Computed values

| crystal | symmetry | system | theory | result | observed |
|---|---|---|---|---|---|
| Al3Zn2NiY3 | No. 189 | +2% uniaxial strain along [0001] | MACE-MPA-0 (machine-learned potential) | atomic volume 20.0 Å³ per atom | - |
| α-As2Te3 | C2/m | - | M06-2X | calculated direct band gap 2.579 eV | band gap = 1.0 eV (monoclinic, 0 K) |